Calculated properties

PbSi5C2 [Amm2]; r2SCAN; D<sub>calc</sub>: 4.663 g cm⁻³; ⟨d<sub>NN</sub>⟩: 2.090 Å; lattice parameter a: 3.178 Å; unit cell dimension b: 7.884 Å; unit-cell edge length c: 10.56 Å; Pb-site bond length averaged over the 4 nearest neighbours: 2.579 Å
BeSrSbH [#156], +3% uniaxial strain along [0001]; PBEsol; min. optical phonon freq. at Γ (imag. as negative): 118.8 cm-1
Hf2SnGeO8 [Cmmm]; DSH; computed direct band gap: 4.800 eV
Pd3RuSi8 [Pm-3m]; PBEsol; computed energy gap: 0.0 eV
intermetallic Al<sub>5</sub>Ga [#65], on the lattice of Al5Si; r2SCAN; computed energy gap: 0.0 eV
SnSeTe [#164], on the lattice of TiSeTe; rev-vdW-DF2; computed energy gap: 0.0 eV
InAl2N3 [Imm2], +2.4% biaxial strain in the (001) plane; r2SCAN; first-shell Al bond distance (max.): 1.930 Å; lattice strain Δd/d<sub>0</sub> of the (001) planes: -2.834 %
RbY2TlSe4 [P-6m2]; r2SCAN (remark: without LO-TO splitting); highest-frequency Γ mode without LO–TO splitting: 230 cm-1